Simulation summary

compound; symmetry; system; method; remark; work function [eV]; measured
TaW; Cmmm; (100) facet, 9.7 Å film; vdW-DF; -; 3.43; -
C11b tungsten disilicide; -; (110) facet, 9.1 Å film; DFT (PBEsol); -; 4.42; WSi2 (I4/mmm): work function 4.7 eV (300 K)
RuCo4; C2/m; (001) facet, 10.5 Å film; r2SCAN meta-GGA; doubtful; 4.38; -
Sc2AlAs3; Immm; (001) facet, 5.7 Å film; DFT (PBE); -; 3.96; -
HfMoSi; Pnma; (010) facet, 6.9 Å film; DFT (PBE); -; 3.98; -
CoCuAl2; Pmn21; (100) facet, 6.2 Å film; DFT (PBEsol); -; 4.74; -
TaP; I41md; (110) surface, 5.9 Å film; DFT (PBEsol); -; 3.99; -
Ge2SSe; -; point defect Se_Ge^× (next to 1 S and 2 Se) in a sheet, 32-atom cell; DFT (PBEsol); -; 4.16; -
HfZrSe2Te2; Pm; sheet, 2 layers; PBE+D3(BJ); doubtful; 4.91; -
Ti2GaAl; Pmmm; (110) facet, 6.9 Å film; DFT (PBEsol); -; 4.38; -
Fe4Co; I4/m; (110) facet, 4.5 Å film; BLYP; -; 3.33; -
CoNiGeSi; P21; (100) facet, 9.0 Å film; DFT (PBE); -; 4.37; -
rutile vanadium dioxide; P42/mnm; (100) facet, 6.9 Å film; DFT (PBE); -; 5.77; VO2 (P21/c): work function 4.81 eV
Li3Ga2; R-3m; (10-11) facet, 10.9 Å film; r2SCAN+D3(BJ); -; 3.07; -
NiHgAl4; R-3m; (11-20) surface, 8.3 Å film; DFT (PBEsol); -; 4.46; -
manganese phosphide; Pnma; (100) facet, 5.1 Å film; WC; -; 4.92; -